Simulation summary

[DFT-r2SCAN] V₅O₄ [C2/m]: formation energy = -1.96 eV per atom